First-principles data

The (001) facet of stannite Cu₂FeSnS₄ (top layer a half-occupied layer of Cu, then 2 S) was studied in DFT-r2SCAN, where its surface relaxation Δz of the outer Cu atoms (relative to the slab center, outward positive) equals -1.10 Å.
The (301̄) facet of PrY₃S₆ [P2₁/m, no. 11] (top layer S, then 2 S) was studied in DFT-r2SCAN, where its surface relaxation Δz of the outer S atoms (relative to the slab center, outward positive) equals -0.14 Å.
Within DFT-r2SCAN, the (110) facet of MgIr₂O₆ [P4₂/mnm, no. 136] (top layer 2 O, then O) is found to have a surface relaxation Δz of the outer O atoms (relative to the slab center, outward positive) of 0.07 Å.
The (100) facet of Heusler Ni₂ZrIn [Fm3̄m, no. 225] (top layer a half-occupied layer of Ni, then ZrIn) was studied in DFT-r2SCAN, where its surface relaxation Δz of the outer Ni atoms (relative to the slab center, outward positive) equals -0.28 Å.
Within DFT-r2SCAN, the (100) facet of Ca₂B₂O₅ [P2₁2₁2₁, no. 19] (top layer CaO (out of Ca₂BO₄), then CaBO₃ (out of Ca₂BO₄) and B) is found to have a surface relaxation Δz of the outer Ca atoms (relative to the slab center, outward positive) of -0.22 Å and a surface relaxation Δz of the outer O atoms (relative to the slab center, outward positive) of -0.30 Å.
Within DFT-r2SCAN, the (100) facet of CeCoGa [C2/m, no. 12] (top layer Ga, then Ce) is found to have a surface relaxation Δz of the outer Ga atoms (relative to the slab center, outward positive) of -0.15 Å.
Within DFT-r2SCAN, the (001) surface of NbRhSi [Pnma] (ending in Nb over Si) is found to have a surface relaxation Δz of the outer Nb atoms (relative to the slab center, outward positive) of -0.22 Å.
The (100) facet of SrMgF₄ [Cmc2₁, no. 36] (top layer SrMgF₄, then SrMgF₄) was studied in DFT-r2SCAN, where its surface relaxation Δz of the outer F atoms (relative to the slab center, outward positive) equals 0.04 Å, its surface relaxation Δz of the outer Sr atoms (relative to the slab center, outward positive) equals -0.16 Å and its surface relaxation Δz of the outer Mg atoms (relative to the slab center, outward positive) equals -0.07 Å.